{"compound": "K2VO(P2O7)", "space_group": "P4bm", "method": "r2SCAN+U shifted to the HSE06 gap", "refractive index extrapolated to infinite wavelength": 1.61, "clamped-ion dielectric permittivity ε(∞)": 2.61, "index of refraction at 589 nm": 1.63, "optical anisotropy Δn in the long-wavelength limit": 0.095, "birefringence Δn at 589 nm": 0.099, "Vd": 59}
{"compound": "Fe2CeSi2", "space_group": "I4/mmm", "method": "DFT-r2SCAN", "resistivity–mean free path product along the worst axis [×10⁻¹⁶ Ω m²]": 35.3, "current spin polarization [%]": 26}
{"compound": "SnRh2Ac", "space_group": "R-3m", "method": "DFT-r2SCAN", "plasma frequency ωp [eV]": 3.98, "RMS Fermi velocity [×10⁵ m/s]": 5.59, "bulk resistivity × electron mean free path [×10⁻¹⁶ Ω m²]": 18.5, "ωp,min [eV]": 2.86, "ωp,max [eV]": 4.44, "resistivity–mean free path product along the best axis [×10⁻¹⁶ Ω m²]": 15.5}
{"compound": "ordered SrAu2Ga1.5Al0.5", "space_group": "P-4m2", "method": "DFT-r2SCAN", "reflectance trough wavelength [nm]": 720, "R_min at the reflectivity dip [%]": 63}